Simulation summary

CsVOBr3Cl (P1, triclinic) by GGA-PBEsol => V/N 29.9 A^3/atom
Ga3B4P7 (I-4m2, tetragonal), under 6 GPa pressure by LDA => V/N 14.0 A^3/atom
ordered GaP0.4As0.4Sb0.2 (R3m, rhombohedral) by LDA => V/N 22.3 A^3/atom
In2Al2P3Sb (R3m), +1% biaxial strain in the (11-20) plane by PET-OMat-S (machine-learned potential) => V/N 26.1 A^3/atom
BiSO (I4/mmm, tetragonal) by PET-OMAD-S (machine-learned potential) => V/N 18.4 A^3/atom
Cs2PbZn2Se3S (Cm, monoclinic) by r²SCAN+rVV10 => V/N 29.3 A^3/atom
Ge3C (C2/m, monoclinic) by GFN1-xTB (tight binding) => V/N 18.1 A^3/atom
YCuOSe (P4/nmm, tetragonal), under 10 GPa pressure by LDA => V/N 14.1 A^3/atom
GeAl2ZrO6 (P-3m1, trigonal) by TM => V/N 11.3 A^3/atom
HfTiMoAu (P4mm, tetragonal) by r²SCAN => V/N 17.5 A^3/atom
scheelite SrWO4 (I41/a), -0.75% uniaxial strain along [110] by r²SCAN => V/N 14.6 A^3/atom
Hf4NbVC6 (C2/m) by r²SCAN+rVV10+SOC => V/N 11.6 A^3/atom